First-principles data

We ran DFT (LDA) on MnCu<sub>3</sub> intermetallic (Cmmm) (uniaxially strained by +1.5% along [010]) (remark: not the ground state) and found that its magnetic moment per atom is 0.9 μ_B/atom.